First-principles data

formula; space group; case; method; result
Ba5Ga5Sn; P-6m2; (0001) surface, ending in BaSn over Ba; DFT (r2SCAN); work function Φ 2.82 eV
WMoS4; P-6m2; N on S's site, site 2h at 1/3 2/3 0.13; r²SCAN+rVV10 with HSE06 band edges; "unpaired electron number in the q = 0 state 1; unpaired electron number in the q = -1 state 0.00"